Simulation summary

## Li$_{2}$TeS$_{3}$(010) in P2$_{1}$/c, 5.7 Å thick film
hybrid DFT (HSE06) results
remark: doubtful: it includes the strain energy of another functional's geometry
surface energy: 0.38 J/m^2

## BaMgPdAl(11$\bar{2}$0) in R3m, 8.9 Å thick film
hybrid DFT (HSE06) results
remark: doubtful: it includes the strain energy of another functional's geometry
surface energy: 0.72 J/m^2

## Ti$_{2}$Ta(10$\bar{1}$1) in P6/mmm, 6.8 Å thick film
HSEsol results
remark: doubtful: it includes the strain energy of another functional's geometry
surface energy: 2.56 J/m^2

## Ta3W2Ru in P4/mmm, (110) surface, 4.5 Å film
hybrid DFT (HSE06) results
remark: doubtful: it includes the strain energy of another functional's geometry
surface energy: 3.17 J/m^2

## V$_{4}$GeSiN$_{2}$(11$\bar{2}$0) in P$\bar{6}$m2, 7.3 Å thick film
HSE12s results
remark: doubtful: it includes the strain energy of another functional's geometry
surface energy: 1.90 J/m^2

## PdIn2 in Fddd, (100) surface, 8.2 Å film
vdW-DF-cx results
remark: doubtful: it includes the strain energy of another functional's geometry
surface energy: 1.02 J/m^2

## MgSc$_{3}$Pd$_{2}$(110) in P4/mmm, 9.5 Å thick film
hybrid DFT (HSE06) results
remark: doubtful: it includes the strain energy of another functional's geometry
surface energy: 1.24 J/m^2

## AgCuAl$_{2}$S$_{4}$(100) in I$\bar{4}$2m, 13.3 Å thick film
PET-MAD-S 1.6+D3(BJ) (machine-learned potential) results
surface energy: 1.41 J/m^2

## scrutinyite-type tin(IV) oxide(110), 7.3 Å thick film
MACE-MPA-0 (machine-learned potential) results
surface energy: 1.20 J/m^2

## Sr$_{2}$Sn$_{3}$O$_{8}$(110) in C2/m, 11.1 Å thick film
DFT (PBEsol) results
surface energy: 1.00 J/m^2

## Ba2Zn2SiSn in P-6m2, (11-20) surface, 4.5 Å film
DFT (PBEsol) results
surface energy: 0.71 J/m^2

## CaNi$_{2}$In$_{2}$(010) in C2/m, 9.9 Å thick film
PET-OMat-S (machine-learned potential) results
surface energy: 0.94 J/m^2